According to r2SCAN, orthorhombic LaSeCl [Pnma] has an average electronic part of the relative permittivity of 6.294 and a mean long-wavelength refractive index of 2.509.
According to PBEsol, orthorhombic Sc2S2Te [Immm] (+3% (100) biaxial strain) (remark: doubtful) has an average electronic part of the relative permittivity of 10.68 and a mean long-wavelength refractive index of 3.268.
At the r2SCAN level, monoclinic CsScTe2 [C2/c] shows an average electronic part of the relative permittivity of 4.280 and a mean long-wavelength refractive index of 2.069.
According to r2SCAN, tetragonal Cs2PoI6 [I4/m] (+4.5% biaxial strain parallel to (001), zero out-of-plane strain) has an average electronic part of the relative permittivity of 3.965, a mean long-wavelength refractive index of 1.991 and a signed birefringence (nε − nω) of 0.007.
At the r2SCAN level, orthorhombic CsBeBr2Cl [Cmc2_1] shows an average electronic part of the relative permittivity of 2.672 and a mean long-wavelength refractive index of 1.635.
According to EV93, tetragonal Al2GeSe [I-42d] (+3% biaxial strain parallel to (001), zero out-of-plane strain) has an average electronic part of the relative permittivity of 9.828 and a mean long-wavelength refractive index of 3.135.
According to PBEsol, cubic ordered CsCd0.5Zn0.5F3 [Fm-3m] has an average electronic part of the relative permittivity of 2.795, a mean long-wavelength refractive index of 1.672 and a signed birefringence (nε − nω) of 0.000.
At the PBEsol level, trigonal BaSr2Mg6N6 [P-31m] shows an average electronic part of the relative permittivity of 6.444, a Tr(κL)/3 at 300 K of 5.685 W/m·K, a lattice thermal conductivity perpendicular to the c axis at 300 K of 6.273 W/m·K, a c-axis phonon thermal conductivity κph at T = 300 K of 4.508 W/m·K, an orientation-averaged phonon thermal conductivity at 300 K for isotopically pure material of 5.743 W/m·K and a mean long-wavelength refractive index of 2.539.
At the r2SCAN+D3(BJ) level, monoclinic CuAlGaS3Br [Cm] (+4.5% shear deformation between [001] and [010]) shows an average electronic part of the relative permittivity of 5.385 and a mean long-wavelength refractive index of 2.321.
According to PBEsol, trigonal CsGaAsH [P3m1] (lattice parameters set to CsGaPH values) (remark: doubtful) has an average electronic part of the relative permittivity of 7.974 and a mean long-wavelength refractive index of 2.824.
According to BLYP, RbLiSnCl6 [P312] (at 4 GPa) has an average electronic part of the relative permittivity of 2.992, a mean long-wavelength refractive index of 1.730 and a signed birefringence (nε − nω) of -0.056.
According to PBEsol, monoclinic Sr2HfPtO6 [C2/m] has an average electronic part of the relative permittivity of 5.621 and a mean long-wavelength refractive index of 2.371.
According to r2SCAN+D3(BJ), orthorhombic CsSnBr3 [Pnma] has an average electronic part of the relative permittivity of 3.809 and a mean long-wavelength refractive index of 1.952.
At the AK13 level, tetragonal CaFI [P4/nmm] shows an average electronic part of the relative permittivity of 3.122, a mean long-wavelength refractive index of 1.767 and a signed birefringence (nε − nω) of -0.150.
According to GAM, wurtzite GaN (+3% (10-10) biaxial strain) (remark: doubtful) has an average electronic part of the relative permittivity of 6.382 and a mean long-wavelength refractive index of 2.526. Measurements on unstrained GaN (hexagonal, P63mc) find an electronic permittivity of 5.35 (298 K). Measurements on unstrained GaN (wurtzite, P63mc) find a refractive index of 2.6 (at 360 nm, near band-gap wavelength).
According to r2SCAN, orthorhombic Ca2Y2AgAuTe6 [Amm2] (+2% (001) biaxial strain) (remark: doubtful) has an average electronic part of the relative permittivity of 8.793 and a mean long-wavelength refractive index of 2.965.